DFT results

formula, symmetry, theory, remark, energy of mixing from V2In and Ti2In in the I4/mmm structure [meV/atom]
TiV3In2, Amm2, LDA, doubtful: it includes the strain energy of another functional's geometry, 44.09